crystal  case  method  remark  energy barrier for polarization reversal [meV per formula unit]
Pca2₁ ZrO₂ with 12.5% Ti on the cation sites  (111) layer, 0% biaxial strain, one quasi-random Zr₂₈Ti₄O₆₄ structure, lowest polarization-inversion path found with no constraint on the path, 32 formula units  DFT (r2SCAN)  not checked against measurements  12.6